Simulation summary

formula  symmetry  system  functional  remark  result
clean α-Al$_{2}$O$_{3}$(0001)  -  N atom (bonded to 2 C and W, and to Al of the surface; one of 2 alike) of intact adsorbed W(NtBu)2(NMe2)2, θ = 0.73 nm⁻²  PBEsol ΔSCF on r2SCAN+rVV10 geometries  not checked against measurements  core-level N 1s binding-energy shift (relative to N bonded to 2 C and W in gaseous W(NtBu)2(NMe2)2) 0.73 eV
the gas-phase dissociative electron attachment e⁻ + Ru(O)H2 → RuH2 + O⁻  -  -  B2GP-PLYP-D3(BJ)//ωB97X-D3(BJ)  not checked against measurements  thermodynamic threshold energy at 0 K 3.93 eV
Zr(N(CH3)2)2Cp adsorbed on Si-terminated ZrSi2(021) (axes c < a < b)  -  -  rev-vdW-DF2  -  net atoms-in-molecules (AIM) charge of the adsorbate 0.10 e; ΔWF on adsorption, 1.53 nm² per adsorbate -0.90 eV; highest-frequency harmonic mode of the adsorbate 3151 cm-1
α-cristobalite SiO$_{2}$(101) with 4.9 Si-CH$_{3}$ per nm² and adsorbed SiH$_{2}$I$_{2}$  -  undissociated, 0.61 molecules/nm²  RPBE-D3//r2SCAN+rVV10  not checked against measurements  E$_{ad}$ (negative values indicate attraction to the surface) -0.42 eV
reaction MoCp(CO)2* → Mo(CO)2* + (Cp)* on Mo(321)  -  -  optB88-vdW//rev-vdW-DF2  the same calculation in rev-vdW-DF2 missed its lab check; the saddle has no imaginary mode on a rigid slab; the barrier may be too low, as DFT didn't follow the whole path; the saddle is mainly another motion than the bond's breaking  intrinsic activation energy of the surface step, from the adsorbed reactant 0.37 eV
reaction PtCl2(CO)2(g) + 2 SiH3N(CH3)2(g) → PtSi(s) + 2 CH3NCH2(g) + SiCl2(g) + 2 CO(g) + 4 H2(g)  -  -  rev-vdW-DF2  this method missed its lab check, putting depositions too far uphill  reaction energy without zero-point or thermal corrections 2.40 eV; reaction free energy at 200 °C with each gas at 1 bar -1.94 eV; reaction free energy at 300 °C with each gas at 1 bar -2.72 eV; reaction free energy at 400 °C with each gas at 1 bar -3.50 eV
Ga-substituted Si$_{3}$Ge (P-4m2, 2.08% of Si atoms replaced, dopant density 7.5×10²⁰ cm⁻³)  -  ordered alloy, periodic array of neutral dopants, site beside 2 Si and 2 Ge, at the undoped r2SCAN lattice, site symmetry mm2, no spin-orbit coupling  HSE06 on r2SCAN geometries  not checked against measurements; another form is close in energy, and other methods may prefer it  relative band velocity at E$_{F}$ (doped/undoped, with the dopant-array band-folding correction) 1.01; Fermi-surface spectral weight of the unfolded band 91 %; relative Ga weight in the band's Fermi-surface states 5.0 %; pre-doping band weight on the replaced atom at E$_{F}$ 1.4 %
the gas-phase dissociative electron attachment e⁻ + Ta(GeH3)Cl4 → Ta(GeH3)Cl3⁻ + Cl  -  -  B2GP-PLYP-D3(BJ)//ωB97X-D3(BJ)  not checked against measurements  thermodynamic threshold energy at 0 K 2.02 eV
non-crystalline In–Ga–Zn oxide with [In]:[Ga]:[Zn] = 1:1:2  -  O atom (neighbours Zn at 1.99 Å (which has 4 O), In at 2.09 Å (6 O), In at 2.10 Å (6 O), Zn at 2.11 Å (3 O); 2.53 Å from the defect) at interstitial H (charge -1; as H on metal; nearest metals Zn at 1.6 Å, Zn at 1.9 Å, Zn at 2.6 Å, Ga at 2.8 Å and Zn at 3.2 Å)  LAK ΔSCF on r2SCAN geometries  not checked against measurements; a learned potential made the glass; usually not the lowest form at this charge; without the cell's charged background, about 0.2 eV higher per unit of positive charge  ΔBE(O 1s) relative to the O mean in the defect-free film -0.25 eV
Hf$_{0.5}$Zr$_{0.5}$O$_{2}$:N in the monoclinic P21/c phase, N on 3.12% of the anion sublattice, compensating V_O on 1.56% of sites  -  zero pressure, one Hf$_{16}$Zr$_{16}$O$_{61}$N$_{2}$ SQS  r2SCAN meta-GGA  not checked against measurements  energy referenced to the polar Pca21 structure -65.4 meV per formula unit
cubic boron arsenide  -  $\mathrm{As_{B}}$, charge 0, atom: As with 4 As at 2.40 to 2.43 Å, part of the defect  PBEsol ΔSCF on r2SCAN geometries  such values missed their lab check  ΔE$_{B}$(As 3d) relative to the perfect crystal -0.28 eV
4H-silicon carbide  P6$_{3}$mc, hexagonal  $\mathrm{Nb_{C}}$, 4H structure, niobium off-center at the quasicubic carbon site, in the +1 charge state  r2SCAN meta-GGA  -  Nb displacement from the ideal lattice site 0.97 Å